| Crystal | Space group | Method | Remark | Highest phonon wavenumber at q = 0 (without LO–TO splitting) [1/cm] |
|---|---|---|---|---|
| MnAu3 | No. 139 | PBEsol | without LO-TO splitting | 171 |
| KNa2CrO4 | No. 121 | PBEsol | without LO-TO splitting | 802 |
| YNi2CuGa4 | No. 166 | SevenNet-l3i5 (machine-learned potential) | without LO-TO splitting | 216 |
| TiCrAlC | No. 187 | PBEsol | without LO-TO splitting | 710 |
| PbHg4Se5 | No. 44 | PBEsol | without LO-TO splitting | 171 |
| PtNi3Cu2Al4 | No. 156 | EAM (force field) | without LO-TO splitting | 337 |
| Pt2AgGa2 | P4/mbm | PBEsol | without LO-TO splitting | 256 |
| ZnAs2F12 | No. 2 | PET-MAD-S 1.6+D3(BJ) (machine-learned potential) | without LO-TO splitting | 770 |